[DD-r²SCANH with spin-orbit coupling] orthorhombic barium disilicate [#64]: calculated band gap = 7.72 eV